Simulation summary

## zinc-blende gallium arsenide [F4̄3m, No. 216], arsenic on the gallium site adjacent to gallium on the arsenic site (AsGa–GaAs), charge -1, spin 1/2, about C3v symmetry, nucleus: As with 3 Ga at 2.46 Å and 1 As at 2.52 Å, with the most spin, mean of 3 alike
DD-PBE0 on HSE06 geometries results
remark: this charge is never the stable one
CQ(⁷⁵As): 88.3 MHz
N↑ − N↓ in the atom's Voronoi cell: 0.133 electrons